The (11-20) facet of rhombohedral lithium metaniobate (R3c, #161) (film 5.2 angstroms in thickness) was studied in PBE, where its electron affinity equals 3.3 eV. When LiNbO3 (R3c) is measured, the electron affinity is 1.5 eV.
The (110) facet of cubic aluminium nitride (F-43m, #216) (film 6.2 angstroms in thickness) was studied in PBEsol, where its electron affinity equals 3.3 eV. When AlN (P63mc) is measured, the electron affinity is 1.9 eV.